| Crystal | System | Method | Remark | Transition level ε(+/-) measured down from the CBM [eV] |
|---|---|---|---|---|
| N_O defect in amorphous InGaZnO4 with a low mass density of 5.24 g cm⁻³ | mean over 6 sites with 2 Ga + 1 Zn around the replaced O | hybrid DFT (HSE06) | a learned potential made the glass; not checked against measurements, and a related check on crystals missed; the RPA puts such levels lower in energy | 0.96 |